Task: estimate the r²SCAN result for Zr substituting for Al in AlN (F-43m) (1 in 27).
Answer: unit cell dimension a 4.394 angstrom, ⟨dNN⟩ (dopant site, 4-fold coordination) 2.053 angstrom and change in average atomic volume 1.688 %

Q: What does HSE12s+SOC give for Hf₂VC₃(110) (No. 139) (6.7 Å thick layer)?
A: The workfunction is 3.60 eV.

Q: What does GGA-PBEsol give for a neutral indium-on-tellurium antisite (In_Te) in rock-salt InTe (32-atom supercell)?
A: The N(E) within ~0.4 eV of EF is 0.392 states/eV per atom.

Q: What does N12-SX give for SrSiAs₂(110) (No. 122) (12.6 Å thick layer)?
A: The computed band gap is 1.58 eV.

Task: estimate the r²SCAN result for Ti₂Nb₃MoSi₂ (No. 5).
Answer: calculated density 6.921 g/cm³, mean nearest-neighbour (NN) spacing 2.570 angstrom, unit cell dimension a 7.084 angstrom, b-axis lattice constant 7.069 angstrom, unit cell dimension c 5.046 angstrom and cell angle beta (conventional cell) 90.12 deg

Q: What does HSE12s give for the (11-20) surface of Zr4GaSnC2 (P-6m2) (5.0 Å film) (remark: doubtful: it includes the strain energy of another functional's geometry)?
A: The surface energy per unit area is 2.16 J m⁻².

Task: estimate the r2SCAN+rVV10 result for trirutile-type MgBi₂O₆.
Answer: computed highest occupied to lowest unoccupied eigenvalue gap 0.136 eV

Q: What does r²SCAN give for the (100) surface of Hf2IrSi2 (Immm) (5.6 Å film)?
A: The surface energy per unit area is 2.57 J m⁻².

Task: estimate the OFR2 result for a substitutional manganese impurity at the copper site (Mn_Cu) (next to 4 Co and 8 Cu) in Co₃AgCu₃ (No. 107) (1/15 substitution).
Answer: N(E) within ~0.4 eV of EF 0.689 states/eV per atom, electron spin polarization in an energy window around EF -56.56 %, total spin magnetic moment of the cell 29.28 μ_B and maximum local spin moment 3.492 μ_B

Task: estimate the HSE12 result for Fe₁₁Si₅ (No. 221).
Answer: N(E) within ~0.4 eV of EF 0.247 states/eV per atom, electron spin polarization in an energy window around EF -20.36 % and maximum local spin moment 3.198 μ_B

Q: What does MS-PBEl give for LaIn₆(100) (No. 125) (9.8 Å thick layer)?
A: The workfunction is 3.70 eV.

Q: What does GGA-PBEsol give for Co₂Pd₃Ni₂(112̄0) (No. 160) (6.5 Å thick layer)?
A: The workfunction is 4.63 eV.